[PET-OMat-S (machine-learned potential)] Ni6Ti5Mg [#12], Vac_Ti^{0} defect (site 1 of 3), pure-element reservoirs, 24-atom supercell: formation energy = 0.92 eV
[revTPSS] Ge2TeS2 [#9], S_Te^{0} defect, pure-element reservoirs, 30-atom supercell (remark: doubtful: it includes the strain energy of another functional's geometry): formation energy = -0.45 eV
[DFT (LDA)] Y2Mg3Si3N8 [#6], Vac_N^{0} defect (site 1 of 6), pure-element reservoirs, 32-atom supercell (remark: doubtful: it includes the strain energy of another functional's geometry): formation energy = 3.76 eV
[DFT (r2SCAN)] BiInAu [#156], Au_Bi^{0} defect (next to 4 Au, 3 Bi and 3 In), pure-element reservoirs, 36-atom supercell (remark: doubtful): formation energy = 0.15 eV
[DFT-PBEsol] AlRh7 [#225], Vac_Rh^{0} defect (next to 2 Al and 10 Rh), supercell of 32 atoms, under aluminum-rich conditions: formation energy = 1.82 eV
[DFT (LDA)] Ga2In6As7Sb [#8], Sb_In^{0} defect (site 3 of 6), pure-element reservoirs, 48-atom supercell (remark: doubtful: it includes the strain energy of another functional's geometry): formation energy = 1.82 eV
[MACE-MPA-0 (machine-learned potential)] Al2CuPt3 [#123], Vac_Cu^{0} defect, pure-element reservoirs, 24-atom supercell: formation energy = 0.88 eV
[r2SCAN+rVV10] Sn2Pd [#225], Vac_Sn^{0} defect, supercell of 24 atoms, under palladium-rich conditions: formation energy = 0.51 eV
[DFT (r2SCAN)] SnAg2GeTe4 [#42], Vac_Sn^{0} defect, pure-element reservoirs, 32-atom supercell (remark: doubtful): formation energy = 0.90 eV
[mBEEF] SrMgRh4 [F-43m], neutral O interstitial, 24-atom cell, from the pure elements (remark: doubtful: it includes the strain energy of another functional's geometry): formation energy = -1.91 eV
[TM] Hg5CdTe6 [#156], Vac_Te^{0} defect (site 4 of 6), pure-element reservoirs, 36-atom supercell (remark: doubtful: it includes the strain energy of another functional's geometry): formation energy = 1.28 eV
[PET-OMAD-S (machine-learned potential)] Hf3Zr3Ti2N8 [Cm], neutral N vacancy (next to 2 Hf, 2 Ti and 2 Zr), 48-atom cell, from the pure elements: formation energy = 3.16 eV
[hybrid DFT (HSE06)] SnMnSb2O8 [#65], Vac_Sb^{0} defect, pure-element reservoirs, 24-atom supercell (remark: not the ground state; doubtful: it includes the strain energy of another functional's geometry): formation energy = 9.05 eV
[OFR2] Ag2Au3 [#83], Ag_Au^{0} defect (next to 8 Ag and 4 Au), supercell of 30 atoms, under gold-rich conditions (remark: doubtful: it includes the strain energy of another functional's geometry): formation energy = 0.23 eV
[MS-PBEl] Ti2NbBa3O9 [#164], Nb_Ti^{0} defect, pure-element reservoirs, 30-atom supercell (remark: doubtful: it includes the strain energy of another functional's geometry): formation energy = 1.61 eV
[DFT (r2SCAN)] AgCsPSe3 [#14], Vac_Se^{0} defect (site 2 of 3), pure-element reservoirs, 24-atom supercell: formation energy = 1.03 eV
[DFT (r2SCAN)] Hf2Ti3Rh [R-3m], neutral Rh vacancy, 24-atom cell, from the pure elements: formation energy = 3.94 eV
[hybrid DFT (HSE06)] MoVTaC2 [#160], neutral antisite vanadium on the Mo sublattice, pure-element reservoirs, 35-atom supercell (remark: doubtful: it includes the strain energy of another functional's geometry): formation energy = -0.86 eV
[DFT (r2SCAN)] Al3GaP2As2 [#38], Vac_Al^{0} defect (site 2 of 2), pure-element reservoirs, 32-atom supercell: formation energy = 5.01 eV
[DFT-PBEsol] In2Ga2P3As [Amm2], neutral Ga vacancy (next to 2 As and 2 P), 32-atom cell, from the pure elements (remark: doubtful): formation energy = 3.53 eV
[DFT (r2SCAN)] AlPtCo5Mo [#38], Co_Mo^{0} defect, pure-element reservoirs, 32-atom supercell (remark: doubtful: it includes the strain energy of another functional's geometry): formation energy = -0.71 eV
[optPBE-vdW] Sn2ZrHfS8 [#12], Hf_i^{0} defect, pure-element reservoirs, 24-atom supercell (remark: doubtful: a label or description may not fit the structure that was computed): formation energy = -4.08 eV
[DFT (r2SCAN)] GaGeSb [P-3m1], neutral Sb-on-Ge antisite, 24-atom cell, from the pure elements (remark: doubtful: it includes the strain energy of another functional's geometry): formation energy = 0.64 eV
[DFT (r2SCAN)] Hg2K2AsSb [#156], K_i^{0} defect, pure-element reservoirs, 24-atom supercell: formation energy = 0.53 eV